Sc4AsTe2Se (I4/mmm); SOGGA; mean atomic volume 22.1 Å3/atom
CSi7 (P-4m2), ε_[110] = -1.5%, uniaxial; MACE-MPA-0 (machine-learned potential); mean atomic volume 17.4 Å3/atom